| Formula | System | Method | Remark | Result |
|---|---|---|---|---|
| Ag_i near the a-Al$_2$O$_3$/a-InGa$_3$Zn$_2$O$_8$ interface | depth 1.5 Å in amorphous InGa$_3$Zn$_2$O$_8$ measured from interface 2, bonds to 4 O in the +3 charge state and to 3 O and 1 Zn in the +1 state | HSE06 hybrid DFT | one site in one model; a metastable level; the glass itself may hold the carrier; includes a wider rearrangement of the stack; the defect moves or rebonds away from this site; not converged with the cell's size | (+3/+1) charge transition level above the a-InGa$_3$Zn$_2$O$_8$ VBM 0.80 eV |
| C on O's site near the interface of amorphous HfO2 on amorphous InGa3Zn2O8 | 6.8 Å into the amorphous InGa3Zn2O8 from interface 2 | TASK | one site in one model; a metastable level in HSE06; the glass itself may hold the carrier; includes a wider rearrangement of the stack; the same calculation in HSE06 missed its lab check | (+2/+1) charge transition level above the a-InGa$_3$Zn$_2$O$_8$ VBM 2.68 eV; (-1/-2) charge transition level above the a-InGa$_3$Zn$_2$O$_8$ VBM 1.80 eV |